Calculated properties

1. titanite-type CaAlTaO5, (001) facet: DFT (r2SCAN) specific surface energy 1.28 J m⁻²
2. V13Re2 in P-1, (10-1) facet: DFT (r2SCAN) specific surface energy 2.90 J m⁻²